Simulation summary

Crystal  Symmetry  Theory  Remark  Energy relative to the composition-weighted average of SnBi2Sb and SnBi2As in their R-3m forms [meV/atom]
Sn3Bi6Sb2As  C2/m, #12  MACE-MPA-0 (machine-learned potential)  doubtful: the cell and its end members may not have kept one structure  3.360